Computed values

| Formula | Symmetry | System | Functional | Remark | Result |
|---|---|---|---|---|---|
| BaAgZn2 | R3m | (11-20) surface, 9.0 Å film | r²SCAN | - | surface energy per unit area 0.70 J/m^2 |
| rhombohedral Sc4Rh2PtGa | R-3m, #166 | substitutional zinc impurity at the gallium site (Zn_{Ga}), substituted fraction x = 1/4 | r²SCAN | - | lattice parameter a 4.605 angstrom; cell parameter along the c axis 22.70 angstrom; average nearest-neighbor distance at the 8-coordinate dopant site 2.833 angstrom; relative change in volume per atom -0.180 % |
| monoclinic ZrGeO4 (zirconium germanate) | P2_1/c, #14 | (010) surface plane, film 9.3 angstroms in thickness | LDA | - | electron affinity χ 5.17 eV |
| tetragonal Li2ZnSiS4(100) | I-4, #82 | film 5.5 angstroms in thickness | r2SCAN+D4 | - | electron affinity χ 2.75 eV |
| hexagonal Rh3Pt | P6_3/mmc, #194 | neutral rhodium antisite on the platinum site (Rh_{Pt}), platinum-rich, 24 atoms/cell | GGA-PBEsol | - | defect formation energy -0.04 eV |
| orthorhombic YWN3 | Pmc2_1, #26 | - | GGA-PBEsol | - | cell volume per atom 12.7 Å³ per atom |
| Y2C (diyttrium carbide) | - | film, in (10-11) orientation,, ca. 9 Å thick, outermost yttrium exchanged for scandium | LDA | - | density of electronic states g(E) within roughly 0.2 eV on either side of the Fermi level 0.996 states/eV per atom |
| monoclinic RuTlOCl4 | C2/m, #12 | 2D slab, 1-layer slab | optPBE-vdW | doubtful | electron work function 6.77 eV |
| α-NiMoO4 | C2/m | Fe substituting for Ni (site 2 of 2), 1 in 4 | r²SCAN | - | lattice parameter a 9.587 angstrom; lattice parameter b 8.760 angstrom; cell parameter along the c axis 7.664 angstrom; average nearest-neighbor distance at the 6-coordinate dopant site 2.053 angstrom; relative change in volume per atom 0.825 % |
| trigonal Hf2ZrSe2Te4 | P3m1, #156 | substitutional antimony impurity at the selenium site (Sb_{Se}) (next to 3 Zr), substituted fraction x = 1/8 | HSE06+D3(BJ) | doubtful: it includes the strain energy of another functional's geometry | ΔE_sub 2.32 eV |
| trigonal MgCdZnSe3(11-20) | P3m1, #156 | film 8.3 angstroms in thickness | LDA | - | theoretical lowest direct band-gap energy E_dir 1.750 eV |
| trigonal ordered Cd0.625Zn0.375Se | P3m1, #156 | neutral zinc interstitial (Zn_{i}), 48-atom host supercell | HSEsol | - | theoretical largest gap near EF 0.723 eV; theoretical HOMO-LUMO gap 0.646 eV |
| orthorhombic InAl4P2As3 | Imm2, #44 | - | HSE | - | theoretical lowest direct band-gap energy E_dir 1.909 eV; mh* (harmonic average over directions) 0.299 mₑ |
| InGa5Te3Se3 | Cm | sheet, 1 layer | r2SCAN+D3(BJ) | - | cleaving energy 0.27 J/m^2 |
| CaCoNiGe2 | I-4m2 | - | GGA-PBEsol | - | stiffness matrix element C13 79.45 GPa; stiffness matrix element C33 160.1 GPa; stiffness matrix element C44 62.87 GPa; highest spin magnetic moment among all atomic sites 0.545 μ_B; polycrystalline Poisson's ratio ν (Hill average) 0.277; longitudinal sound velocity vl (polycrystalline) 5.196 km s⁻¹ |
| orthorhombic RuCo3Si8 | Fmmm, #69 | substitutional nickel impurity at the cobalt site (Ni_{Co}) (site 2 of 2), substituted fraction x = 1/6 | GGA-PBEsol | - | density of electronic states g(E) within roughly 0.4 eV on either side of the Fermi level 0.393 states/eV per atom |